Calculated properties

## Rh2NaO4 (Pmmn)
DFT (r2SCAN) results
largest local moment: 0.21 μ_B
saturation magnetization: 0.00 T
absolute spin polarisation at the Fermi level: 0.00 %
energy of the lowest non-ferromagnetic order relative to the ferromagnetic state: -8 meV per magnetic atom